crystal, symmetry, theory, mass density [g/cm^3], average nearest-neighbor distance [Å], lattice constant a [Å], cell length b [Å], c [Å], average distance from the Te site to its 4 nearest neighbors [Å]
OsSnTe, Pmn21, DFT-PBEsol, 11.15, 2.620, 3.220, 6.023, 6.705, 2.711